Computed values

| Crystal | Space group | Method | net magnetization [Bohr magnetons per atom] |
|---|---|---|---|
| CoPd₂ | I4/mmm | PBEsol | 0.89 |